Calculated properties

Formula	System	Theory	Remark	Stable charge state q at E_F = E_V (amorphous In2O3) [e]
vacant O site with 2 N occupying 2 adjacent O sites, near the amorphous HfO2/amorphous In2O3 interface	1.3 Å from interface 1 on the amorphous In2O3 side	TASK	one site in one model; shallow levels aren't counted; the defect moves or rebonds away from this site; a more oxidized form may be more stable	6